r²SCAN+rVV10 run on clean Si0.5Ge0.5(001)-2×1, strained to the lattice of Si (−2.0%), reaction GeH4(g) → GeH3* + H* (dissociative adsorption) at the two atoms of one dimer (bare Ge and bare Ge), 2.36 nm² cell (remark: one random arrangement of the alloy) finished: zero-point correction to the activation barrier (from the adsorbed state) = -0.04 eV, zero-point correction to the transition-state energy (relative to the separated reactants) = -0.02 eV, zero-point correction to the adsorption energy before reaction = 0.02 eV, zero-point correction to the reaction energy (from the separated reactants to the product) = 0.04 eV
r²SCAN+rVV10 run on α-cristobalite SiO2(101) surface with 4.9 single silanols/nm², etch step (*O)3Sn(OH) + HF(g) → (*O)3SnF + H2O(g) (HF replacing OH; Sn in place of the reacting Si atom), cell area 1.63 nm² (remark: the saddle covers only a later part of the step) finished: zero-point correction to the activation barrier (from the start of the path) = -0.02 eV, zero-point correction to the transition-state energy (relative to the separated reactants) = 0.10 eV
r²SCAN+rVV10 run on dimer-reconstructed Si(100)-(2×1) surface with each dimer atom capped by one F, etch step (*Si)2(*SiF)Si• + C2F6(g) → (*Si)2(*SiF)SiF + CF3(CF2)(g) (the dangling bond taking F from C2F6), 1.18 nm² supercell finished: zero-point correction to the activation barrier (from the adsorbed state) = -0.07 eV, zero-point correction to the transition-state energy (relative to the separated reactants) = -0.05 eV, zero-point correction to the adsorption energy before reaction = 0.02 eV, zero-point correction to the reaction energy (from the separated reactants to the separated products) = -0.05 eV
r²SCAN+rVV10 run on (001)-(2×1) surface of Ge, clean away from the reaction site, reaction C2H5* → H* + C2H4(g) (β-hydride elimination; the group's β H atom goes to a surface Ge atom that is two bonds from its site) at the two atoms of one dimer (Ge-C2H5 and Ge-H), 2.56 nm² supercell finished: zero-point correction to the activation barrier = -0.18 eV, zero-point correction to the reaction energy (to the separated products) = -0.19 eV